CoAlF6 (No. 148), at the lattice parameters of IrAlF6; PBEsol; net spin moment 0.50 μB per atom